According to r2SCAN, Ca2ZnGa4Al3 in P-4m2 has a volume of 19.7 Å³/atom.
At the r2SCAN shifted to the HSE06 gap level, FrAsP2O8 in P-3 shows an onset of direct absorption at 1 per μm of 5.70 eV, a theoretical onset above band gap of 0.28 eV, an onset of direct absorption at 10 per μm of 5.82 eV, a direct absorption at 589 nm of 0.00 per μm and an efficiency of an ideal solar cell 0.5 μm thick by direct absorption of 0.0 %.
According to r2SCAN+U, Fe10OF19 in Amm2, no. 38 has a formation energy of -2.48 eV/atom.
At the r2SCAN level, CaYPt2Ga2 in P-3m1, no. 164 shows an interband ε2 (3 eV) of 8.3 and an interband ε2 (5 eV) of 6.3.
At the r2SCAN+rVV10 level, C18H48Si4Sn in R3, no. 146 shows a bulk modulus of 10 GPa.
According to r2SCAN, Sr5Pa3O12 in P-62m, no. 189 has an elastic constant (C11) of 143 GPa, an elastic constant (C12) of 58.2 GPa, an elastic constant (C13) of 63.4 GPa, an elastic constant (C33) of 254 GPa and an elastic constant (C44) of 55.1 GPa.
At the r2SCAN level, BaAg2VSeS3 in P1, no. 1 shows an electrons per atom (filled shells, Se 4p) of 4.9, a band centre from the Fermi level (filled shells, Se 4p) of -3.00 eV, an electrons per atom (filled shells, S 3p) of 4.9 and a band centre from the Fermi level (filled shells, S 3p) of -3.45 eV.
At the r2SCAN level, In3Ga4Sn2 in P-1 shows an elastic constant (C45) of 3.0 GPa, an elastic constant (C46) of -1.2 GPa and an elastic constant (C56) of -4.0 GPa.